Calculated properties

| compound | space group | functional | elastic-constant Debye temperature T_D [K] |
|---|---|---|---|
| YTaN2O | Ima2 | MACE-MPA-0 (machine-learned potential) | 500.7 |